First-principles data

Compound & Case & Method & Remark & out-of-plane polarization of the mid-film structure, evaluated at zero field [μC/cm²] \\
\hline
a shorted capacitor of tetragonal (P4mm) KNbO3 (001) between V(001) electrodes & 17 cation planes thick, ending in KO, bcc V strained to fit the film, started as one domain, polarity named as it started & r2SCAN+rVV10 & not checked against measurements; the electrode is strained by up to 5.8%; the film split into two opposed domains, so its polarization and field are only means; carriers spilled into the film in r2SCAN+rVV10, so barriers and fields reflect a pinned band edge, not the interface & 9.3 \\